Calculated properties

a (110) superlattice of rock-salt SrO and BaO, 1 and 1 cation planes in turn, stress-free, space group P4mm, pseudocubic axes a ≤ b / PBEsol on r2SCAN+rVV10 geometries (remark: not checked against measurements) / mean Born effective charge of Sr along a 2.45 e / mean Born effective charge of Sr along b 2.45 e / mean Born effective charge of Sr along c 2.51 e / mean Born effective charge of Ba along a 2.77 e / mean Born effective charge of Ba along b 2.77 e / mean Born effective charge of Ba along c 2.68 e
Ruddlesden-Popper Sr3Ti2O7, (001) film clamped to the lattice of SrVO3, space group Ccce, the ideal Ruddlesden-Popper cell's axes a ≤ b / PBEsol on r2SCAN+rVV10 geometries (remark: not checked against measurements) / mean Born effective charge of Sr along a 2.45 e / mean Born effective charge of Sr along b 2.45 e / mean Born effective charge of Sr along c 2.67 e / mean Born effective charge of Ti along a 7.28 e / mean Born effective charge of Ti along b 7.28 e / mean Born effective charge of Ti along c 5.60 e
perovskite SrTiO$_3$ with 4 Sr replaced by Ba in a supercell of 8 formula units, one quasi-random cell, (001) film at +2% biaxial strain, space group Ama2, pseudocubic axes a ≤ b / PBEsol on r2SCAN+rVV10 geometries (remark: not checked against measurements; for one orientation of the dopants) / mean Born effective charge of Sr along a 2.61 e / mean Born effective charge of Sr along b 2.61 e / mean Born effective charge of Sr along c 2.56 e / mean Born effective charge of Ba along a 2.81 e / mean Born effective charge of Ba along b 2.81 e / mean Born effective charge of Ba along c 2.71 e
perovskite SrTiO3, (111) film clamped to the lattice of LaNiO3, space group C2/m, pseudocubic axes a ≤ b ≤ c / PBEsol on r2SCAN+rVV10 geometries (remark: not checked against measurements) / mean Born effective charge of Sr along a 2.52 e / mean Born effective charge of Sr along b 2.55 e / mean Born effective charge of Sr along c 2.55 e / mean Born effective charge of Ti along a 7.24 e / mean Born effective charge of Ti along b 7.29 e / mean Born effective charge of Ti along c 7.29 e
perovskite polymorph of SrTiO$_3$, (001) film at +3% biaxial strain, space group Ima2, pseudocubic axes a ≤ b / PBEsol on r2SCAN+rVV10 geometries (remark: not checked against measurements) / mean Born effective charge of Sr along a 2.60 e / mean Born effective charge of Sr along b 2.60 e / mean Born effective charge of Sr along c 2.49 e / mean Born effective charge of Ti along a 5.78 e / mean Born effective charge of Ti along b 5.78 e / mean Born effective charge of Ti along c 6.95 e
rocksalt MgO with 2 Mg replaced by Sr in a supercell of 16 formula units, one quasi-random cell, stress-free, space group Fmmm, pseudocubic axes a ≤ b ≤ c / PBEsol on r2SCAN+rVV10 geometries (remark: not checked against measurements) / mean Born effective charge of Sr along a 2.46 e / mean Born effective charge of Sr along b 2.46 e / mean Born effective charge of Sr along c 2.38 e / mean Born effective charge of Mg along a 2.01 e / mean Born effective charge of Mg along b 2.01 e / mean Born effective charge of Mg along c 2.02 e
perovskite-type SrHfO$_3$ incorporating 1 Al on the Hf sublattice and 1 H in the interstices per 8 formula units, most stable configuration found, fully relaxed, P1 symmetry, pseudocubic a ≤ b ≤ c / PBEsol on r2SCAN+rVV10 geometries (remark: not checked against measurements) / mean Born effective charge of Sr along a 2.50 e / mean Born effective charge of Sr along b 2.54 e / mean Born effective charge of Sr along c 2.56 e / mean Born effective charge of Hf along a 5.69 e / mean Born effective charge of Hf along b 5.30 e / mean Born effective charge of Hf along c 5.65 e
Sr$_5$Ti$_4$O$_{13}$ in the Ruddlesden-Popper structure, (001) film at 0% biaxial strain, space group Ccce, the ideal Ruddlesden-Popper cell's axes a ≤ b / PBEsol on r2SCAN+rVV10 geometries (remark: not checked against measurements) / mean Born effective charge of Sr along a 2.48 e / mean Born effective charge of Sr along b 2.48 e / mean Born effective charge of Sr along c 2.65 e / mean Born effective charge of Ti along a 7.18 e / mean Born effective charge of Ti along b 7.18 e / mean Born effective charge of Ti along c 6.41 e
perovskite SrHfO3 with 2 Nb for Hf and 1 Sr vacancy in 8 formula units, lowest arrangement found, stress-free, space group P1, pseudocubic axes a ≤ b ≤ c / PBEsol on r2SCAN+rVV10 geometries (remark: not checked against measurements) / mean Born effective charge of Sr along a 2.46 e / mean Born effective charge of Sr along b 2.51 e / mean Born effective charge of Sr along c 2.52 e / mean Born effective charge of Hf along a 6.05 e / mean Born effective charge of Hf along b 5.98 e / mean Born effective charge of Hf along c 6.13 e
perovskite SrTiO$_3$ with 1 Ti replaced by Ce in a supercell of 4 formula units, stress-free, space group P1, pseudocubic axes a ≤ b ≤ c / PBEsol on r2SCAN+rVV10 geometries (remark: not checked against measurements) / mean Born effective charge of Sr along a 2.50 e / mean Born effective charge of Sr along b 2.50 e / mean Born effective charge of Sr along c 2.60 e / mean Born effective charge of Ce along a 5.83 e / mean Born effective charge of Ce along b 5.83 e / mean Born effective charge of Ce along c 5.70 e
8-formula-unit SrHfO$_3$ perovskite supercell with 1 La substituted for Sr and 1 N for O, cell relaxed to zero stress, most favorable configuration found, in space group Pm, pseudocubic coordinate system with a ≤ b ≤ c / PBEsol on r2SCAN+rVV10 geometries (remark: not checked against measurements) / mean Born effective charge of Sr along a 2.53 e / mean Born effective charge of Sr along b 2.58 e / mean Born effective charge of Sr along c 2.49 e / mean Born effective charge of La along a 4.28 e / mean Born effective charge of La along b 3.90 e / mean Born effective charge of La along c 3.54 e
perovskite superlattice with SrTiO$_3$ and SrZrO$_3$ layered parallel to the (111) plane, (m, n) = (1, 1) cation planes, stress σ = 0, SG P21/c, pc axes a ≤ b ≤ c / PBEsol on r2SCAN+rVV10 geometries (remark: not checked against measurements) / mean Born effective charge of Sr along a 2.49 e / mean Born effective charge of Sr along b 2.54 e / mean Born effective charge of Sr along c 2.54 e / mean Born effective charge of Zr along a 6.49 e / mean Born effective charge of Zr along b 6.48 e / mean Born effective charge of Zr along c 6.48 e
Ruddlesden-Popper-type Sr$_4$Ti$_3$O$_{10}$ with tin substituting for 1 of the titanium atoms in 2 formula units, stress-free C2/m structure, axes of the undistorted Ruddlesden-Popper cell, a ≤ b / PBEsol on r2SCAN+rVV10 geometries (remark: not checked against measurements) / mean Born effective charge of Sr along a 2.45 e / mean Born effective charge of Sr along b 2.46 e / mean Born effective charge of Sr along c 2.68 e / mean Born effective charge of Ti along a 6.83 e / mean Born effective charge of Ti along b 6.84 e / mean Born effective charge of Ti along c 5.97 e
perovskite SrTiO$_3$ with 1 Ti replaced by Si in a supercell of 4 formula units, space group P4/m, zero stress, pseudocubic axes with a ≤ b ≤ c / PBEsol on r2SCAN+rVV10 geometries (remark: not checked against measurements) / mean Born effective charge of Sr along a 2.55 e / mean Born effective charge of Sr along b 2.55 e / mean Born effective charge of Sr along c 2.57 e / mean Born effective charge of Si along a 5.31 e / mean Born effective charge of Si along b 5.31 e / mean Born effective charge of Si along c 5.23 e
perovskite superlattice with SrTiO$_3$ and SrHfO$_3$ layered parallel to the (111) plane, (m, n) = (1, 1) cation planes, stress σ = 0, SG P21/c, pc axes a ≤ b ≤ c / PBEsol on r2SCAN+rVV10 geometries (remark: not checked against measurements) / mean Born effective charge of Sr along a 2.49 e / mean Born effective charge of Sr along b 2.55 e / mean Born effective charge of Sr along c 2.55 e / mean Born effective charge of Hf along a 6.40 e / mean Born effective charge of Hf along b 6.39 e / mean Born effective charge of Hf along c 6.39 e
perovskite SrTiO3 with 4 Ca for Sr in 8 formula units, one quasi-random cell, (001) film at -3% biaxial strain, space group P42mc, pseudocubic axes a ≤ b / PBEsol on r2SCAN+rVV10 geometries (remark: not checked against measurements; for one orientation of the dopants) / mean Born effective charge of Sr along a 2.42 e / mean Born effective charge of Sr along b 2.42 e / mean Born effective charge of Sr along c 2.82 e / mean Born effective charge of Ca along a 2.57 e / mean Born effective charge of Ca along b 2.57 e / mean Born effective charge of Ca along c 2.56 e
8-formula-unit SrHfO$_3$ perovskite supercell with 1 Al substituted for Hf and 1 F for O, most stable configuration found, fully relaxed, P1 symmetry, pseudocubic a ≤ b ≤ c / PBEsol on r2SCAN+rVV10 geometries (remark: not checked against measurements) / mean Born effective charge of Sr along a 2.52 e / mean Born effective charge of Sr along b 2.53 e / mean Born effective charge of Sr along c 2.54 e / mean Born effective charge of Hf along a 5.59 e / mean Born effective charge of Hf along b 5.58 e / mean Born effective charge of Hf along c 5.49 e
perovskite SrHfO3 with 1 Al for Hf and 1 Ta for Hf in 8 formula units, lowest arrangement found, stress-free, space group P-1, pseudocubic axes a ≤ b ≤ c / PBEsol on r2SCAN+rVV10 geometries (remark: not checked against measurements) / mean Born effective charge of Sr along a 2.55 e / mean Born effective charge of Sr along b 2.55 e / mean Born effective charge of Sr along c 2.53 e / mean Born effective charge of Hf along a 5.67 e / mean Born effective charge of Hf along b 5.67 e / mean Born effective charge of Hf along c 5.75 e
4-formula-unit SrTiO$_3$ perovskite supercell with 1 Ta substituted for Ti and 1 N for O, most stable configuration found, fully relaxed, P4 symmetry, pseudocubic a ≤ b ≤ c / PBEsol on r2SCAN+rVV10 geometries (remark: not checked against measurements) / mean Born effective charge of Sr along a 2.53 e / mean Born effective charge of Sr along b 2.53 e / mean Born effective charge of Sr along c 2.54 e / mean Born effective charge of Ti along a 6.97 e / mean Born effective charge of Ti along b 6.97 e / mean Born effective charge of Ti along c 6.83 e
perovskite-type SrHfO$_3$ with 2 Ga on the Hf sublattice and 1 vacancy on the O sublattice per 8 formula units, lowest arrangement found, stress-free, space group Amm2, pseudocubic axes a ≤ b ≤ c / PBEsol on r2SCAN+rVV10 geometries (remark: not checked against measurements) / mean Born effective charge of Sr along a 2.52 e / mean Born effective charge of Sr along b 2.52 e / mean Born effective charge of Sr along c 2.52 e / mean Born effective charge of Hf along a 5.54 e / mean Born effective charge of Hf along b 5.54 e / mean Born effective charge of Hf along c 5.69 e
perovskite superlattice with SrTiO$_3$ and LaAlO$_3$ layered parallel to the (111) plane, (m, n) = (1, 1) cation planes, stress σ = 0, SG I$\bar{4}$, pc axes a ≤ b ≤ c / PBEsol on r2SCAN+rVV10 geometries (remark: not checked against measurements; its symmetry isn't settled) / mean Born effective charge of Sr along a 2.53 e / mean Born effective charge of Sr along b 2.53 e / mean Born effective charge of Sr along c 2.63 e / mean Born effective charge of La along a 4.37 e / mean Born effective charge of La along b 4.37 e / mean Born effective charge of La along c 4.57 e
perovskite superlattice with SrTiO$_3$ and CaZrO$_3$ layered parallel to the (110) plane, 1 and 1 cation planes in turn, stress-free, space group Ccc2, pseudocubic axes a ≤ b / PBEsol on r2SCAN+rVV10 geometries (remark: not checked against measurements) / mean Born effective charge of Sr along a 2.46 e / mean Born effective charge of Sr along b 2.46 e / mean Born effective charge of Sr along c 2.60 e / mean Born effective charge of Ca along a 2.49 e / mean Born effective charge of Ca along b 2.49 e / mean Born effective charge of Ca along c 2.56 e
perovskite SrHfO$_3$ with 4 Sr replaced by Ba in a supercell of 8 formula units, single SQS, fully relaxed, space group Pmm2, pseudocubic a ≤ b ≤ c / PBEsol on r2SCAN+rVV10 geometries (remark: not checked against measurements) / mean Born effective charge of Sr along a 2.56 e / mean Born effective charge of Sr along b 2.52 e / mean Born effective charge of Sr along c 2.69 e / mean Born effective charge of Ba along a 2.68 e / mean Born effective charge of Ba along b 2.71 e / mean Born effective charge of Ba along c 2.74 e
perovskite SrZrO$_3$ with 4 Sr replaced by Ca in a supercell of 8 formula units, single SQS, zero stress, space group Pm, pseudocubic axes a ≤ b ≤ c / PBEsol on r2SCAN+rVV10 geometries (remark: not checked against measurements) / mean Born effective charge of Sr along a 2.41 e / mean Born effective charge of Sr along b 2.54 e / mean Born effective charge of Sr along c 2.42 e / mean Born effective charge of Ca along a 2.40 e / mean Born effective charge of Ca along b 2.38 e / mean Born effective charge of Ca along c 2.58 e